According to DFT (LDA), rhombohedral PbGePAs in R3m has an atomic volume of 23.6 Å³ per atom. At the PET-OMat-S (machine-learned potential) level, trigonal BVCSn in P3m1 shows a polycrystalline shear modulus in the Voigt-Reuss-Hill approximation of 32.08 GPa, a Hill Young's modulus EH of 85.98 GPa, a c11 of 303.6 GPa, a c12 of 115.3 GPa, a c13 of 17.03 GPa and a c33 of 87.57 GPa.